According to r²SCAN on r²SCAN+rVV10 geometries, one He atom in a-Zr2Al2O7 (guest in the most stable position of one cell, its centre 2.18 Å from the nearest atom of the empty glass, nearest guest–host pair He–O at 2.32 Å) (remark: not checked against measurements; a learned potential made the glass) has a solution energy (relative to the free gas, negative if bound) of 0.55 eV.